formula	symmetry	system	theory	remark	result
alpha-quartz SiO2	P3221	B on Si's site next to P on Si's site, charge +1, spin 1/2, about C1 symmetry, nucleus: O with 2 Si at 1.61 to 1.62 Å, 4.47 Å from the atom with the most spin	r2SCAN on HSE06 geometries	in a test radical the isotropic part was over 25% off the all-electron value	¹⁷O Fermi contact term -6.36 MHz; ¹⁷O axial hyperfine parameter b with A∥ = a + 2b -5.38 MHz
monoclinic HfZrO4	Pc	N substituting for O (NO), polar orthorhombic phase, Hf and Zr in alternate (001) planes, charge 0, spin 1/2, on the O site with 2 Hf and 1 Zr at a mean 2.11 Å, about C1 symmetry, nucleus: O with 2 Hf at 2.04 to 2.16 Å and 1 Zr at 2.15 Å, 2.67 Å from the atom with the most spin	r2SCAN on HSE06 geometries	this charge is never the stable one; in a test radical the isotropic part was over 25% off the all-electron value	¹⁷O Fermi contact term -17.4 MHz; ¹⁷O axial hyperfine parameter b with A∥ = a + 2b -8.40 MHz
ZnO	-	Si-vacancy pair (SiZn–VZn), charge +2, spin 1, about Cs symmetry, nucleus: O with 4 Zn at 1.95 to 1.99 Å, 3.02 Å from the atom with the most spin, mean of 2 alike	DD-PBE0 on HSE06 geometries	-	¹⁷O Fermi contact term -2.24 MHz; ¹⁷O axial hyperfine parameter b with A∥ = a + 2b -3.36 MHz; ¹⁷O quadrupole coupling constant -0.74 MHz; Voronoi spin population of the atom 0.036 electrons
rutile (TiO2)	-	Al substituting for Ti (AlTi), charge 0, spin 1/2, about C1 symmetry, nucleus: O with 3 Ti at 1.95 to 1.96 Å, 2.73 Å from the atom with the most spin, mean of 2 alike	HSE06	-	¹⁷O Fermi contact term -3.14 MHz; ¹⁷O axial hyperfine parameter b with A∥ = a + 2b -3.48 MHz; ¹⁷O quadrupole coupling constant 1.79 MHz; EFG asymmetry parameter η 0.70; Voronoi spin population of the atom 0.018 electrons; s-orbital spin population in the atom's PAW sphere 0.001 electrons
alpha-Al2O3	R-3c	Cl on O's site next to a vacancy of Al, charge +1, spin 1/2, about C1 symmetry, nucleus: O with 4 Al at 1.87 to 2.00 Å, 2.33 Å from the atom with the most spin	r2SCAN on HSE06 geometries	the ground state is unsure; in a test radical the isotropic part was over 25% off the all-electron value	¹⁷O Fermi contact term -16.4 MHz; ¹⁷O axial hyperfine parameter b with A∥ = a + 2b -12.0 MHz
bixbyite In2O3	-	Mg-vacancy pair (MgIn–VO), charge +2, spin 1/2, on the In site with 6 O at a mean 2.19 Å, about C1 symmetry, nucleus: O with 1 Mg at 2.03 Å and 3 In at 2.19 to 2.36 Å, 2.44 Å from the atom with the most spin	DD-PBE0 on HSE06 geometries	-	¹⁷O Fermi contact term -42.4 MHz; ¹⁷O axial hyperfine parameter b with A∥ = a + 2b -48.8 MHz; ¹⁷O quadrupole coupling constant -4.46 MHz; Voronoi spin population of the atom 0.301 electrons
monoclinic HfO2	P21/c	Ru on Hf's site, charge +1, spin 3/2, about C1 symmetry, nucleus: O with 1 Ru at 1.87 Å and 2 Hf at 2.13 to 2.20 Å, 1.87 Å from the atom with the most spin	r2SCAN on HSE06 geometries	in a test radical the isotropic part was over 25% off the all-electron value	¹⁷O Fermi contact term -9.96 MHz; ¹⁷O axial hyperfine parameter b with A∥ = a + 2b 6.44 MHz
monoclinic Ga2O3	-	W substituting for Ga (WGa), charge +2, spin 1/2, on the Ga site with 6 O at a mean 2.00 Å, about Cs symmetry, nucleus: O with 3 Ga at 1.91 to 2.12 Å and 1 W at 2.07 Å, 2.07 Å from the atom with the most spin, mean of 2 alike	r2SCAN on HSE06 geometries	in a test radical the isotropic part was over 25% off the all-electron value	¹⁷O Fermi contact term -5.55 MHz; ¹⁷O axial hyperfine parameter b with A∥ = a + 2b -3.64 MHz
MgO	-	H-H pair (H_i–H_i), charge -1, spin 1/2, about D2h symmetry, nucleus: O with 4 Mg at 1.90 to 2.04 Å and 2 H at 2.02 Å, 2.02 Å from the atom with the most spin, mean of 2 alike	HSE06	this charge is never the stable one	¹⁷O Fermi contact term 4.75 MHz; ¹⁷O axial hyperfine parameter b with A∥ = a + 2b -6.28 MHz; ¹⁷O quadrupole coupling constant 3.12 MHz; EFG asymmetry parameter η 0.11; Voronoi spin population of the atom 0.033 electrons; spin-up minus spin-down p occupation in the atom's PAW sphere 0.025 electrons
HfSiO4	I41/amd	vacancy of Hf, charge +2, spin 1, about C2 symmetry, nucleus: O with 1 Si at 1.70 Å and 1 Hf at 2.34 Å, with the most spin, mean of 2 alike	DD-PBE0 on HSE06 geometries	the state is in doubt	¹⁷O Fermi contact term -22.7 MHz; ¹⁷O axial hyperfine parameter b with A∥ = a + 2b -65.8 MHz; ¹⁷O quadrupole coupling constant -14.6 MHz; Voronoi spin population of the atom 0.885 electrons
monoclinic InGaZnO4	P2/m	W-vacancy pair (WIn–VGa), Ga and Zn ordered in rows, charge +1, spin 1/2, on the In site with 6 O at a mean 2.19 Å, about C1 symmetry, nucleus: O with 2 Ga at 1.88 to 1.91 Å and 1 Zn at 2.00 Å, 2.59 Å from the atom with the most spin	PBEsol on HSE06 geometries	not fully relaxed	¹⁷O Fermi contact term -2.32 MHz; ¹⁷O axial hyperfine parameter b with A∥ = a + 2b -8.68 MHz; ¹⁷O quadrupole coupling constant 4.49 MHz; Voronoi spin population of the atom 0.051 electrons
cubic Y2O3	-	O self-interstitial (O_i), charge +1, spin 1/2, about C1 symmetry, nucleus: O with 4 Y at 2.22 to 2.33 Å, 2.94 Å from the atom with the most spin	r2SCAN on HSE06 geometries	in a test radical the isotropic part was over 25% off the all-electron value	¹⁷O Fermi contact term -5.37 MHz; ¹⁷O axial hyperfine parameter b with A∥ = a + 2b -5.05 MHz
rutile GeO2	P4_2/mnm	vacant Ge site (VGe), charge -1, spin 1/2, about Cs symmetry, nucleus: O with 2 Ge at 1.76 to 1.77 Å, 2.24 Å from the atom with the most spin, mean of 2 alike	HSE06	the state is in doubt	¹⁷O Fermi contact term -46.4 MHz; ¹⁷O axial hyperfine parameter b with A∥ = a + 2b -7.95 MHz; ¹⁷O quadrupole coupling constant -6.94 MHz; EFG asymmetry parameter η 0.87; Voronoi spin population of the atom 0.045 electrons; s-orbital spin population in the atom's PAW sphere 0.006 electrons
tetragonal SrTiO3	-	vacancy-H pair (Va_Sr–H_i), charge 0, spin 1/2, about C1 symmetry, nucleus: O with 2 Ti at 1.88 to 1.98 Å and 3 Sr at 2.70 to 2.78 Å, 2.76 Å from the atom with the most spin	HSE06	this charge is never the stable one; some of the distortion may be the host's own	¹⁷O Fermi contact term -6.65 MHz; ¹⁷O axial hyperfine parameter b with A∥ = a + 2b -6.81 MHz; Voronoi spin population of the atom 0.038 electrons; s-orbital spin population in the atom's PAW sphere 0.001 electrons; spin-up minus spin-down p occupation in the atom's PAW sphere 0.035 electrons
sinoite (Si2N2O)	-	Al-vacancy pair (AlSi–VN), charge -1, spin 1/2, about C1 symmetry, nucleus: O with 2 Si at 1.62 to 1.65 Å, 3.69 Å from the atom with the most spin	PBEsol on HSE06 geometries	-	¹⁷O Fermi contact term -36.3 MHz; ¹⁷O axial hyperfine parameter b with A∥ = a + 2b -2.79 MHz; ¹⁷O quadrupole coupling constant -5.20 MHz; Voronoi spin population of the atom 0.022 electrons